DFT results

crystal	space group	case	method	remark	result
trigonal Mg₂HfPt₃(101̄0) surface	P3̄m1, No. 164	film 7.9 angstroms in thickness	mBEEF	doubtful: it includes the strain energy of another functional's geometry	surface energy 1.65 J/m^2
perovskite InCrO₃(001) surface	-	film 10.3 angstroms in thickness	HISS	not the ground state	conduction band minimum below the vacuum level 3.59 eV
ZrPt5Sb	P4/mmm	Hf substituting for Zr, 1 in 4	DFT (r2SCAN)	-	substitution energy -0.11 eV
triclinic VNi₄Ga	P1̄, No. 2	-	DFT (r2SCAN)	-	density ρ 8.745 g/cc; ⟨dNN⟩ 2.466 angstrom; average distance between Ga and its 12 nearest neighbours 2.518 angstrom
Sb2S2Se	C2/m	Cl substituting for S (3-fold site), 1 in 12	DFT-LDA	doubtful: it relaxed to a cell whose proportions differ from the given one's by over 8%	substitution energy -0.15 eV
CsRbSb2S4	C2	(100) surface, 19.7 Å film	HSEsol	-	calculated direct gap Eg,dir 2.545 eV
hexagonal Co₃Si	P6₃/mmc, No. 194	Mg at the Si position (Mg_Si), 1 out of 6	DFT (r2SCAN)	doubtful: the cells may be in different spin or electronic states, so their differences needn't come from the stated change	density of states N(E) averaged over approximately EF ± 0.4 eV 0.917 states/eV per atom
tetragonal Co₂AgS₄	I4₁/amd, No. 141	Pb at the Ag position (Pb_Ag), 1 out of 4	PBEsol+DMFT	-	largest persistent d-electron local moment in the paramagnet 0.057 Bohr magnetons; maximum equal-time d-shell moment 1.298 Bohr magnetons
tetragonal BaRhAl₆	P4/mmm, No. 123	Tl at the Al position (Tl_Al) (next to 5 Al), 1 out of 24	SCAN+rVV10	-	density of states N(E) averaged over approximately EF ± 0.4 eV 0.357 states/eV per atom
A15 V₃Au	-	Lu at the Au position (Lu_Au), 1 out of 8	DFT (r2SCAN)	-	substitution energy 2.23 eV
monoclinic In₆N₂P₃As	Cm, No. 8	neutral P vacancy (V_P) (site 1 of 2), vs. pure elements, 36 atoms/cell	PBEsol+D3(BJ)	doubtful: it includes the strain energy of another functional's geometry	defect formation energy 1.71 eV
monoclinic Mg₂CdSe₃(010) surface	Cc, No. 9	film 19.0 angstroms in thickness	DFT-LDA	-	valence band maximum below the vacuum level 6.33 eV
MgHfPtPd	F-43m	(110) surface, 9.1 Å film	DFT (PBEsol)	doubtful	density of states N(E) averaged over approximately EF ± 0.2 eV 0.630 states/eV per atom
orthorhombic Fe₄Co(010) surface	Fmmm, No. 69	film 7.9 angstroms in thickness	hybrid DFT (HSE06)	-	net magnetization 2.67 μB per atom
hexagonal Fe₅Si₃	P6₃/mcm, No. 193	Au at the Si position (Au_Si), 1 out of 12	MACE-MPA-0 (machine-learned potential)	-	substitution energy 3.00 eV
orthorhombic Fe₅Ir(100) surface	Cmmm, No. 65	film 4.0 angstroms in thickness	SevenNet-0 (machine-learned potential)	-	surface energy 1.97 J/m^2
tetragonal InSb₂O₄Br	P4/mmm, No. 123	neutral Br vacancy (V_Br), vs. pure elements, 32 atoms/cell	DFT (PBEsol)	-	defect formation energy 2.61 eV
HfSn₂S₃Se₃	-	neutral S vacancy (V_S) (next to 1 Hf and 2 Sn) in a sheet, supercell of 27 atoms	hybrid DFT (HSE06)	-	calculated widest DOS gap near the Fermi level EF 1.101 eV
orthorhombic CaSc₂O₄	Cmcm, No. 63	Y at the Ca position (Y_Ca), 1 out of 6	hybrid DFT (HSE06)	doubtful: it includes the strain energy of another functional's geometry	substitution energy -0.13 eV
monoclinic PoHgSe₂	C2/m, No. 12	-	DFT-LDA	-	calculated bandgap energy 0.26 eV
Ag2ZnAlTe4	I-4	-	DFT (r2SCAN)	-	unit-cell parameter a 6.316 angstrom; c 12.14 angstrom
Al4CO4	Cmc21	Ag substituting for Al (site 1 of 3), 1 in 24	DFT (PBEsol)	-	unit-cell parameter a 5.805 angstrom; b 8.687 angstrom; c 9.081 angstrom; average bond length at the dopant site (4 nearest neighbors) 2.108 angstrom; ΔV/V (per-atom volumes) 1.943 %
monoclinic ordered Sn₀.₂₅Ge₀.₁₈₇₅Si₀.₅₆₂₅	Pm, No. 6	neutral Ge vacancy (V_Ge) (next to 2 Ge, 1 Si and 1 Sn), vs. pure elements, 32 atoms/cell	optB86b-vdW	doubtful: it includes the strain energy of another functional's geometry	defect formation energy 1.17 eV
trigonal PdNi₅(112̄0) surface	P3̄m1, No. 164	film 7.6 angstroms in thickness	DFT (r2SCAN)	-	surface energy 2.08 J/m^2
Cu2NiSiO5	C2/m	-	DFT (r2SCAN)	-	average distance between Si and its 4 nearest neighbours 1.640 angstrom
hexagonal ordered TaAs₀.₄P₀.₆	P6̄m2, No. 187	B at the P position (B_P) (site 2 of 2), 1 out of 9	r2SCAN+SOC	doubtful: it includes the strain energy of another functional's geometry	substitution energy 2.52 eV
TiGeO4	I-4m2	-	MACE-MPA-0 (machine-learned potential)	-	V/N 11.4 Å3/atom
triclinic Sr₂Pb₄O₄BrCl₃	P1, No. 1	-	r2SCAN+rVV10	-	E_f -1.94 eV atom⁻¹
tetragonal Y₅RhAu₄	P4/mmm, No. 123	-	PET-MAD-S 1.6 (machine-learned potential)	-	V/N 22.6 Å3/atom
hexagonal SrCaNI	P6̄m2, No. 187	neutral I vacancy (V_I) (next to 6 Sr), supercell of 32 atoms	hybrid DFT (HSE06)	doubtful	total magnetic moment per cell 0.500 Bohr magnetons; maximum spin magnetic moment on a single atom 0.009 Bohr magnetons
tetragonal Cs₂CaF₄	I4/mmm, No. 139	Rb at the Cs position (Rb_Cs), 1 out of 10	DFT (r2SCAN)	-	substitution energy 0.11 eV
TiSn4S5Se5	Cm	sheet, 2 layers	HSE03	-	calculated direct gap Eg,dir 1.156 eV